DFT results

crystal & case & theory & remark & result \\
\hline
an uncharged 180° domain wall in an NbOI2-type monolayer of NbOFCl (Cl and F on alternate bridges, with the metals paired across Cl) & started between two pairs of chains, two walls per 2 cells & r2SCAN+rVV10 & not checked against measurements; the wall may be at a saddle, and functionals differ widely & domain wall formation energy (< 0 when stripe domains are lower in energy) -2.68 meV/Å; peak polar displacement between the walls normalised to that of the uniformly polarised layer 1.08 \\
uncharged 180° domain wall in an SnS-type monolayer of Ge2SSe (Ge and S above, Ge and Se below) & initial wall position between rows, 10-cell supercell containing two walls & DFT-PBEsol & not checked against measurements; the wall may be at a saddle, and functionals differ widely & domain wall formation energy (< 0 when stripe domains are lower in energy) 48.22 meV/Å; domain wall thickness from the maximum gradient between adjacent rows 6.1 angstrom; peak polar displacement between the walls normalised to that of the uniformly polarised layer 0.97 \\